Calculated properties

ZrGe₂/CdSe (0001) Schottky junction by r2SCAN with HSE06 band edges (remark: this method failed a lab check: a barrier's change between two contacts on one III–V crystal; this method failed a lab check: a barrier's change between two nitrides or other such compounds on Si or Ge) → electron barrier -0.62 eV, hole barrier 2.04 eV
P6/mmm YSi2(10-10) on I41/amd ZrSiO4(100) by r2SCAN+rVV10 with HSE06 band edges (remark: this method failed a lab check: a barrier's change between two metals on one substrate) → electron barrier 1.43 eV, hole barrier 5.05 eV